Calculated properties

low-density a-InGaZnO<sub>4</sub> (ρ = 5.53 g/cm³), In atom (bonded to 5 O; 3.92 Å from the defect) at an O vacancy (charge 0; the missing O was bonded to 1 In, 1 Ga and 1 Zn; nearest metals Zn at 1.4 Å, Ga at 1.7 Å, In at 1.9 Å, Zn at 2.8 Å and Zn at 3.4 Å) by LAK on r²SCAN geometries (remark: such values missed their lab check, which had only other elements; a learned potential made the glass; the sign means little, as η is near 1) → ¹¹⁵In nuclear quadrupole coupling constant (C_Q) 245 MHz